Computed values

| Formula | Space group | Case | Theory | Remark | Planar fault energy [mJ/m²] |
|---|---|---|---|---|---|
| hexagonal indium(III) nitride | P6<sub>3</sub>mc | inversion domain boundary of the type IDB* on (10-10), n = 10×10²⁰ cm⁻³ | DFT (r2SCAN) | not checked against measurements | 213 |
| cubic indium(III) phosphide | F-43m | coherent twin boundary on (111), rotation twin, stretched 3% perpendicular to the twin plane, work against the corresponding constant stress counted | LDA on r2SCAN geometries | not checked against measurements | 8.4 |
| cubic zinc telluride | F-43m | antiphase boundary on (110), after in-plane rigid-body translation from the ideal structure, free electron concentration 2×10²⁰ cm⁻³ | LDA on r2SCAN geometries | not checked against measurements | 1051 |
| cubic gallium(III) arsenide | F-43m | coherent twin boundary on (111), rotation twin, 2% biaxial tensile strain in the plane | LDA on r2SCAN geometries | not checked against measurements | 31.9 |
| hexagonal gallium(III) phosphide | P6<sub>3</sub>mc | inversion domain boundary of the type IDB* on (11-20) | PBEsol on r2SCAN geometries | not checked against measurements | 283 |
| hexagonal elemental silicon | P6<sub>3</sub>/mmc | prismatic stacking fault on (11-20), displacement vector 1/2[1-101] | DFT (r2SCAN) | not checked against measurements | 585 |
| cubic gold | Fm-3m | inclusion of four hexagonally stacked layers on (111), both boundaries taken together | RPBE on r2SCAN geometries | not checked against measurements | 51.5 |
| cubic carborundum | F-43m | antiphase boundary on (110), after in-plane translation away from the ideal configuration, under 2% in-plane biaxial compression | PBEsol on r2SCAN geometries | not checked against measurements | 2159 |
| Hf | P63/mmc | extrinsic stacking fault on (0001) | PBEsol on r2SCAN geometries | not checked against measurements | 452 |
| InAs | P63mc | prismatic stacking fault on (11-20), with a shift of 1/2[1-101] | HSE06 on r2SCAN geometries | not checked against measurements; the cell has little or no gap | 331 |
| hexagonal rhenium | P6<sub>3</sub>/mmc | I3 (T2) stacking fault on (0001) | LDA on r2SCAN geometries | not checked against measurements | 61.7 |
| BeO | P63mc | I1 stacking fault on (0001) | HSE06 on r2SCAN geometries | not checked against measurements | 42.4 |